Computed values

Q: What does RPBE give for Si diffusion in the Σ9 symmetric tilt grain boundary of fcc Rh with (221) boundary plane and [1-10] tilt axis (remark: the same calculation in r2SCAN missed its lab check)?
A: The energy change on segregation from the lowest-energy site in bulk Rh (negative if energetically favourable) is -0.54 eV.